Calculated properties

| formula | symmetry | system | theory | remark | result |
|---|---|---|---|---|---|
| monoclinic TiMoAl6 | #12 | - | PET-OMat-S (machine-learned potential) | - | ΔE_f -0.36 eV/atom |
| orthorhombic perovskite rubidium niobate | - | neutral Nb-site vacancy (VNb), 30-atom cell, μ_i = μ_i(pure element) | WC | doubtful: it includes the strain energy of another functional's geometry | defect formation enthalpy ΔH_f 12.58 eV |